Task: estimate the DFT (PBEsol) result for trigonal CrCs₂H₆Li (P3̄m1) (spins ferromagnetic).
Answer: largest local magnetic moment (spin contribution) 2.856 μ_B

Q: What does PET-OMat-S (machine-learned potential) give for cubic Au₇Ru (Fm3̄m)?
A: The G_H is 20.72 GPa, the VRH Young's modulus is 59.41 GPa, the elastic stiffness coefficient c11 is 163.2 GPa, the elastic stiffness coefficient c12 is 141.5 GPa, the elastic stiffness coefficient c44 is 31.95 GPa and the ν_VRH is 0.433.

Task: estimate the DFT (LDA) result for rhombohedral CsF₆U (R3̄).
Answer: largest local magnetic moment (spin contribution) 0.930 μ_B

Q: What does optB88-vdW give for V2Ta3Si4 (P21/c) (remark: doubtful: it includes the strain energy of another functional's geometry)?
A: The formation enthalpy is -0.43 eV atom⁻¹.